Calculated properties

crystal  space group  functional  remark  formation energy [eV/atom]
HfPd2Cu  I4/mmm  PET-OMat-S (machine-learned potential)  -  -0.65
rhombohedral Pb2CdSnS4  R3m, rhombohedral  optB88-vdW  -  -0.68
tetragonal TaAu  P4/nmm, tetragonal  hybrid DFT (HSE06)  doubtful: it includes the strain energy of another functional's geometry  -0.08
cubic Fr2ScInI6  Fm-3m, cubic  r²SCAN+D3(BJ)-ATM  -  -1.61